Al2Ge4O11 (P-1), +1% uniaxial strain along [010] by r²SCAN+D3(BJ) → d_max from O to its first coordination shell 1.946 angstrom, mean strain normal to the load axis -0.280 %
AgLiS (Cmcm) by DFT-PBEsol → ΔHf -0.6 eV per atom
tetragonal STO (#99) by DFT-PBE → volumetric mass density 4.952 g/cm³, ⟨dNN⟩ 2.072 angstrom, lattice constant a 3.928 angstrom, cell length c 3.987 angstrom, mean Sr-site bond distance (CN = 12) 2.794 angstrom [observed: SrTiO3 (Pm-3m): density = 5.1 g/cm³ (synthetic, specific gravity)]
CsCl-type PdIn by DFT-PBE → density of states within about 0.2 eV of the Fermi energy 0.341 states/eV per atom, mean Fermi velocity ⟨vF⟩ 10.63 10⁵ m/s
orthorhombic TiWO₅ (#25), keeping the HfWO₅ lattice by DFT-PBEsol → ⟨dNN⟩ 1.828 angstrom, mean Ti-site bond distance (CN = 5) 2.000 angstrom
In3GaSe2S2 (P3m1) by PBEsol+D3(BJ)+SOC → electron band mass 0.10 mₑ
tetragonal Ti₇Ag₃Al₄ (#99) by DFT-PBE → volumetric mass density 5.479 g/cm³, ⟨dNN⟩ 2.829 angstrom, lattice constant a 2.857 angstrom, cell length c 28.46 angstrom, mean Ag-site bond distance (CN = 12) 2.897 angstrom
orthorhombic Cd₃SeTe₂ (#44), +2.25% biaxial (001) strain at constant perpendicular cell length by DFT-PBEsol → electron band mass 0.04 mₑ
cubic LiPtAl₂ (#225) by DFT (LDA) (remark: without LO-TO splitting) → highest optical phonon frequency at Γ 444 cm⁻¹
monoclinic Hg₃Zn₅S₈ (#6), +3% [010] uniaxial strain, lateral dimensions fixed by DFT (LDA) → ⟨dNN⟩ 2.353 angstrom, shortest Hg nearest-neighbour distance 2.507 angstrom, d_max from Hg to its first coordination shell 2.534 angstrom
In10SbP3As6 (P1), +4.5% shear strain between [001] and [100] by SevenNet-l3i5 (machine-learned potential) → strain energy 5.216 meV atom⁻¹, stress in shear 1.277 GPa
hexagonal InAlO₃ (#194) by LAK → volume per atom 11 Å3/atom
tetragonal SnGe₃ (#115), atomic ordering with Pmm2 symmetry by WC → calculated band gap 0.0 eV
niobium diselenide, atomically thin sheet, biaxial strain ε∥ = +1.2% by DFT-PBEsol (remark: without LO-TO splitting) → highest optical phonon frequency at Γ 286 cm⁻¹
tetragonal tantalum arsenide (#109) by DFT (LDA) → volume per atom 17 Å3/atom
trigonal HfSi₃O₈ (#156) by SCAN → calculated direct band gap 5.025 eV